SbPbAsO6 in P312, (11-20) surface plane, 5.2 Å slab
functional: DFT (PBEsol)
remark: doubtful: it includes the strain energy of another functional's geometry
E_surf: 0.70 J/m^2

ordered Cd0.2Zn0.8S in R3m, (11-20) surface plane, 7.7 Å slab
functional: DFT (PBEsol)
avg. NN distance r_NN: 2.289 Å
film thickness measured between the outermost atomic centers: 6.650 Å
shortest interatomic distance: 2.247 Å

TiAl2 in Cmmm
functional: DFT-LDA
electronic DOS in a window of about ±0.4 eV centered on the Fermi energy: 0.479 states/eV per atom

Zr2InC MAX phase, (11-20) surface plane, 5.0 Å slab
functional: DFT (PBEsol)
electronic DOS in a window of about ±0.2 eV centered on the Fermi energy: 0.777 states/eV per atom

FePd in R-3m, (10-10) surface plane, 5.4 Å slab
functional: DFT (PBEsol)
avg. NN distance r_NN: 2.502 Å
film thickness measured between the outermost atomic centers: 4.658 Å
shortest interatomic distance: 2.428 Å

fluorite-type SrF2, (111) surface plane, 10.0 Å slab
functional: WC
electron affinity χ: 0.57 eV

TaTe2 in P6_3/mmc, 2D form, 4-layer stack
functional: PBE+D3(BJ)
remark: doubtful
WF: 5.00 eV

rock-salt HfC in Fm-3m
functional: DFT (PBE)
total DOS at the Fermi energy: 0.145 states/eV per atom

Ca4Sb2Se in P-6m2, (11-20) surface plane, 5.0 Å slab
functional: DFT (PBEsol)
electron affinity χ: 2.38 eV

chalcopyrite MgSiP2 in I-42d
functional: r2SCAN meta-GGA
polycrystalline shear modulus in the Voigt-Reuss-Hill approximation: 38.43 GPa
isotropic Young's modulus in the Voigt–Reuss–Hill (VRH) scheme: 99.38 GPa
second-order elastic constant C11: 130.7 GPa
second-order elastic constant C12: 54.84 GPa
second-order elastic constant C13: 66.88 GPa
second-order elastic constant C33: 89.99 GPa

CaCdAsBr in P-6m2
functional: DFT (PBEsol)
a-axis lattice constant: 4.775 Å
length of lattice vector c: 6.046 Å
density: 4.275 g/cm³
avg. NN distance r_NN: 2.757 Å
shortest interatomic distance: 2.757 Å

Pb4SnS5 in Immm
functional: r2SCAN meta-GGA
calculated E_g^dir: 0.357 eV

Bi2O2Te in I4/mmm, (101) surface, 11.4 Å film
functional: SevenNet-l3i5 (machine-learned potential)
E_surf: 0.31 J/m^2

AgPb in Pm-3m, (110) surface plane, 12.9 Å slab
functional: revPBE
WF: 3.85 eV

LiCdPtSn in F-43m
functional: r2SCAN meta-GGA
electronic DOS in a window of about ±0.2 eV centered on the Fermi energy: 0.256 states/eV per atom
Fermi velocity averaged over the Fermi surface: 10.22 10⁵ m/s

SnGe7 in P3m1, Bi substituting for Sn, 1 in 4
functional: DFT (PBEsol)
a-axis lattice constant: 4.103 Å
length of lattice vector c: 13.51 Å
avg. dopant–NN distance (4 neighbors): 2.716 Å
ΔV/V (per-atom volumes): 1.020 %